Calculated properties

When Si7C (P-4m2) (under biaxial strain of -0.8% in the (110) plane) is calculated with Tersoff (force field), the elastic strain energy is 1.245 meV/atom and the direction-averaged in-plane stress σip (positive for tension) is -1.461 GPa.
We ran DFT-LDA on InGaSe2 (P3m1) (at 2 GPa) (remark: without LO-TO splitting) and found that its ω_max(Γ) is 282 cm-1.
We ran rev-vdW-DF2 on AlBP2 (P3m1) and found that its volume per atom is 16.1 Å^3/atom.
When TiMoCu (P4/nmm) (+1.5% biaxial strain in the (100) plane) is calculated with r2SCAN meta-GGA, the near-Fermi-level density of states (DOS, window half-width ≈ 0.2 eV) is 0.494 states/eV per atom, the intraband plasma frequency ωp (isotropic average) is 4.497 eV, the orientationally averaged ρλ figure of merit is 12.01 10⁻¹⁶ Ω m², the elastic strain energy is 6.637 meV/atom and the direction-averaged in-plane stress σip (positive for tension) is 4.644 GPa.
We ran DFT (PBEsol) on Mg6Ga2N (Fm-3m) and found that its lowest zone-centre optic mode frequency (negative when imaginary) is 79.37 cm-1.
When KAgZnSeS (P-1) is calculated with DFT (PBEsol) (remark: doubtful: it relaxed to a cell whose proportions differ from the given one's by over 8%), the effective mass of electrons is 0.29 m_0.
When TaIr5 (Cmmm) (-0.75% biaxial strain in the (001) plane) is calculated with mBEEF, the near-Fermi-level density of states (DOS, window half-width ≈ 0.2 eV) is 0.556 states/eV per atom, the elastic strain energy is 3.521 meV/atom and the direction-averaged in-plane stress σip (positive for tension) is -5.268 GPa.
When Sn3Si (P-4m2) is calculated with DFT (PBEsol) (remark: metallic, and in good metals electrons carry most of the heat; the lattice part leaves out scattering by electrons, so may be too high), the mean κ_lat (T = 300 K) is 15.46 W/(m·K), the lattice thermal conductivity perpendicular to the c axis at 300 K is 16.32 W/(m·K), the lattice thermal conductivity parallel to c (300 K) is 13.75 W/(m·K) and the Tr(κL)/3 at 300 K with zero isotopic mass variance is 16.34 W/(m·K).